Simulation summary

Within RPBE on rescaled r²SCAN geometries, an unsupported 1.34-nm-thick nanosheet with (110) faces, made of cubic Mo [Im-3m] (6 monolayers) is found to have a N(EF) of 0.792 states/(eV atom).
An unsupported 0.61-nm-thick nanosheet with (110) faces, made of cubic NiAl [Pm-3m] (slab of 3 atomic layers, ordered F adlayer (8.6 atoms/nm²) on the top surface) was studied in DFT-r2SCAN, where its N(EF) per atom of the conductor equals 0.490 states/(eV atom).
An unsupported 1.17-nm-thick nanosheet with (110) faces, made of cubic Ta [Im-3m] (slab of 5 atomic layers, ordered Cl adlayer (6.5 atoms/nm²) on the top surface) was studied in RPBE on rescaled r²SCAN geometries, where its N(EF) per atom of the conductor equals 1.28 states/(eV atom).
Within LDA on PBEsol geometries, boron atoms randomly occupying carbon lattice sites in hexagonal WC [P-6m2] (2.9 defects per 100 lattice sites, i.e. 6% of the C sublattice) is found to have a N(EF) of 0.21 states/(eV atom).
A free-standing 1.1 nm thick (11-20) film of Os [P63/mmc] (8 atomic layers) was studied in DFT-r2SCAN (remark: the relaxation wasn't fully converged; magnetic here, unlike the bulk, perhaps spuriously; functionals differ widely on its moments), where its N(EF) equals 0.931 states/(eV atom).
Within DFT-PBEsol, randomly placed interstitial C atoms in TiSi2 [Fddd] (6.2 per 100 lattice sites) (remark: a cell changed shape, which a film might not allow) is found to have a N(EF) of 0.30 states/(eV atom).
Within PBEsol + non-self-consistent spin-orbit coupling on rescaled r²SCAN geometries, a freestanding NW (wire axis ∥ [100], D = 0.74 nm) of orthorhombic PtSi [Pnma] (16 atoms per unit cell, composition Pt8Si8) (remark: partly reconstructed from the ideal cut) is found to have a smearing-broadened DOS(EF) for an in-gap Fermi level of 0.478 states/(eV atom).
An unsupported 0.61-nm-thick nanosheet with (100) faces, made of cubic Al3Sc [Pm-3m] (3 atomic layers thick, Al-terminated top and bottom, top side covered with 6 ordered O adatoms per nm²) was studied in DFT-r2SCAN, where its N(EF) per atom of the conductor equals 0.413 states/(eV atom).